N on O's site with added H near the interface of amorphous SiO2 on amorphous InGaZnO4, 3.0 Å into the amorphous InGaZnO4 from interface 1 / r²SCAN (remark: one site in one model; shallow levels aren't counted; the passivant doesn't stay bonded at the defect; includes a wider rearrangement of the stack; a more oxidized form may be more stable) / preferred charge state for a Fermi level at the valence band top of amorphous InGaZnO4 6 e / thermodynamically stable charge state for E_F at the a-InGaZnO4 CBM 0.00 e
Al_Ga with added F near the a-HfO2/a-InGaZnO4 interface, depth in a-InGaZnO4 = 2.9 Å, relative to interface 1 / r²SCAN (remark: one site in one model; shallow levels aren't counted; its depth differs with its charge) / preferred charge state for a Fermi level at the valence band top of amorphous InGaZnO4 1 e / thermodynamically stable charge state for E_F at the a-InGaZnO4 CBM -1 e
O-deficient site (V_O) with added N close to the a-Al2O3/a-InGaZnO4 interface, depth in a-Al2O3 = 1.4 Å, relative to interface 2 / HISS (remark: one site in one model; shallow levels aren't counted; the passivant doesn't stay bonded at the defect; includes a wider rearrangement of the stack; a more oxidized form may be more stable; a charge that is stable in HSE06 wasn't tried in r2SCAN) / preferred charge state for a Fermi level at the valence band top of amorphous InGaZnO4 5 e